At the r²SCAN with HSE06 band edges level, the point defect Ca_Sb in rosiaite-type calcium metaantimonate shows a zero-phonon line for electron capture in charge state -2 of 1.46 eV, a Franck–Condon relaxation energy on electron trapping by the -2 charge state of 1.10 eV, an average phonon energy for electron capture in charge state -2 of 52 meV, a lower limit of the Huang-Rhys parameter for electron capture at q = -2 of 21.0 and a classical barrier for electron capture by multiphonon emission at a center of charge -2 of 0.03 eV. According to DFT-r2SCAN, the (0001) facet of Ge₃LaTa (space group P6₃/mmc) (outermost layer LaGe₃, subsurface Ta) has a work function Φ of 3.62 eV. According to DFT-r2SCAN, the (10-10) facet of NiAs-type aluminium phosphide (outermost layer P, subsurface 2 Al) has a mean in-plane tensile surface stress of 1.0 N/m. At the r²SCAN+rVV10 level, the (100) facet of NbCl₄ (niobium tetrachloride) (space group C2/m) (outermost layer Cl, subsurface Cl and 2 Cl) shows an E_surf of 0.14 J/m². At the DFT-HSE06 level, a Sn_Ga-Se_As pair in cubic gallium(III) arsenide shows a (0/2+) CTL above the VBM of 1.04 eV and a (0/2+) CTL below the CBM of 0.31 eV. At the DFT-HSE06 level, Sn vacancy in Ga4SnS7 (space group Pc) (remark: further charges may be stable) shows a (0/2+) CTL above the VBM of 0.67 eV, a (0/2+) CTL below the CBM of 2.57 eV, a (2-/0) CTL above the VBM of 0.97 eV and a (2-/0) CTL below the CBM of 2.27 eV. According to DFT-r2SCAN, the (10-11) facet of MnSb₃Zr₅ (space group P-62m) (outermost layer Zr, subsurface Sb) has a work function Φ of 3.62 eV. According to DFT-r2SCAN, Au diffusing interstitially in 4H-silicon carbide (singly positive) (remark: this method missed its lab check) has an energy barrier for diffusion within the (0 0 1) plane of 0.90 eV. At the DFT-HSE06 level, Hf on Zr's site next to N on O's site in monoclinic ZrO2 (space group P21/c) shows a spin magnetic moment in the +4 charge state of 1 μB, a spin magnetic moment in the +2 charge state of 1 μB and a spin magnetic moment in the -1 charge state of 0 μB. According to r²SCAN+U, the (010) facet of BaCaCrF₇ (space group P2/c) (outermost layer a half layer of F, subsurface 2 F, from the bulk band edges) has an E_vac − E_VBM of 7.40 eV. According to DFT-r2SCAN, He diffusing interstitially in bcc niobium metal has a migration barrier for 3D percolation of 0.09 eV. According to r²SCAN with HSE06 band edges, Co on Ti's site in β-Al2TiO5 (space group Cmcm) has a (+/2+) CTL above the VBM of 0.34 eV, a (+/2+) CTL below the CBM of 4.41 eV, a (0/+) CTL above the VBM of 1.03 eV, a (0/+) CTL below the CBM of 3.72 eV, a (-/0) CTL above the VBM of 2.05 eV and a (-/0) CTL below the CBM of 2.70 eV. At the DFT-r2SCAN level, the (101) facet of As₂CePd₂ (space group I4/mmm) (outermost layer As, subsurface Pd) shows an E_surf of 1.03 J/m². According to DFT-HSE06, the (001) surface of SbAs3Te6 (space group P21/m) (ending in Te over Te and As, from the bulk band edges) has a CBM depth below vacuum of 4.11 eV. According to DFT-r2SCAN, Te₄Ti₅ (space group I4/m) has a net magnetic moment μ of 0.00 μB/atom. According to r²SCAN+rVV10 with HSE06 band edges, the point defect Te_Sb in Au₃K₃Sb₂ (space group R-3m) (growth conditions giving the lowest defect formation energy) has a formation energy for E_F in the middle of the band gap of 0.46 eV. According to DFT-r2SCAN, the (010) surface of Ca2GeO4 (space group Pnma) (ending in half a plane of Ca over O) has an outward relaxation of surface Ca atoms relative to the slab center of -0.29 Å. At the DFT-HSE06 level, Hf on Si's site next to S on O's site in alpha-quartz SiO2 (space group P3221) (remark: the host may rearrange around Hf_Si–S_O(+2)) shows a (+/2+) CTL above the VBM of 1.07 eV and a (+/2+) CTL below the CBM of 6.71 eV. At the DFT-HSE06 level, the point defect P_In in ordered In₀.₂₅Al₀.₇₅P (space group P-43m) shows an E_ZPL (hole capture, initial charge +1) of 1.33 eV, a Franck–Condon relaxation energy on hole trapping by the +1 charge state of 0.29 eV, a mean phonon energy ħω for hole capture at q = +1 of 41 meV, a lower limit on the Huang–Rhys factor for hole capture by a center of charge +1 of 7.0, a crossing-point barrier for nonradiative multiphonon hole capture by the center in charge state +1 of 0.92 eV and a luminescence peak if a centre of charge +1 captures a hole radiatively of 1.04 eV. At the DFT-r2SCAN level, the (0001) surface of Co3In2S2 (space group R-3m) (ending in half a plane of In over S) shows a work function Φ of 4.85 eV. At the DFT-HSE06 level, Cl on O's site in NdOCl (space group P4/nmm) (remark: further charges may be stable; 4f levels left out) shows a (0/+) CTL above the VBM of 5.76 eV and a (0/+) CTL below the CBM of 0.31 eV. At the DFT-r2SCAN level, the (100) facet of AsTi₃ (space group P4₂/n) (outermost layer Ti, subsurface As and Ti) shows an E_surf of 1.88 J/m². According to DFT-r2SCAN, the (100) surface of W2C (space group Pnnm) (ending in W over W and, on the other side, ending in C over W) has an average surface energy of 3.40 J/m² and an average tensile surface stress (τ_11 + τ_22)/2 of 1.8 N/m. At the DFT-HSE06 level, C diffusing interstitially in corundum aluminum oxide (doubly negative) shows a migration barrier for 3D percolation of 2.08 eV. At the r²SCAN+rVV10 level, the (11-1) facet of Cu(OH)F (copper hydroxide fluoride) (space group P2₁/c) (outermost layer F, subsurface Cu, from the bulk band edges) shows a CBM depth below vacuum of 5.21 eV. According to r²SCAN+U, the (001) facet of inverse trirutile Cr₂O₆Te (outermost layer a half layer of TeO₂, subsurface CrO₂, from the bulk band edges) has an E_vac − E_VBM of 6.17 eV. According to DFT-r2SCAN, Bi₃InO₆ (space group R-3) has a shortest Bi–O distance of 2.14 Å and a shortest In–O distance of 2.18 Å. At the r²SCAN with HSE06 band edges level, the point defect F_Se in CaMgSe₂ (space group R-3m) shows an E_ZPL (hole capture, initial charge 0) of 3.09 eV, a Franck–Condon relaxation energy on hole trapping by the 0 charge state of 0.86 eV, a mean phonon energy ħω for hole capture at q = 0 of 28 meV, a lower limit on the Huang–Rhys factor for hole capture by a center of charge 0 of 30.6, a crossing-point barrier for nonradiative multiphonon hole capture by the center in charge state 0 of 1.43 eV and a luminescence peak if a centre of charge 0 captures a hole radiatively of 2.22 eV. At the r²SCAN+rVV10 level, C₄H₄O₂N₂ (space group P-1) shows a ΔE_f of -0.32 eV per atom. According to r²SCAN with HSE06 band edges, the point defect Hᵢ in GeI₆K₂O₁₈ (space group R-3) has an E_ZPL (hole capture, initial charge -1) of 2.63 eV, a Franck–Condon relaxation energy on hole trapping by the -1 charge state of 0.91 eV, a mean phonon energy ħω for hole capture at q = -1 of 53 meV, a lower limit on the Huang–Rhys factor for hole capture by a center of charge -1 of 17.2, a crossing-point barrier for nonradiative multiphonon hole capture by the center in charge state -1 of 0.81 eV and a luminescence peak if a centre of charge -1 captures a hole radiatively of 1.72 eV. At the DFT-r2SCAN level, the (01-12) facet of skutterudite Ge₃Rh₂Se₃ (outermost layer Se, subsurface Ge, from the bulk band edges) shows an E_vac − E_VBM of 4.80 eV. At the DFT-r2SCAN level, F on O's site next to N on O's site in cubic Y2O3 (space group Ia-3) shows a minimum energy found with respect to the nearest pair for charge 0 and defect–defect distance 3.93 Å of 0.09 eV, a minimum energy found with respect to the nearest pair for charge 0 and defect–defect distance 4.24 Å of 0.04 eV, a minimum energy found with respect to the nearest pair for charge 0 and defect–defect distance 4.55 Å of 0.03 eV, a minimum energy found with respect to the nearest pair for charge 0 and defect–defect distance 4.57 Å of 0.02 eV, a minimum energy found with respect to the nearest pair for charge 0 and defect–defect distance 4.67 Å of 0.15 eV and a minimum energy found with respect to the nearest pair for charge 0 and defect–defect distance 4.87 Å of 0.18 eV.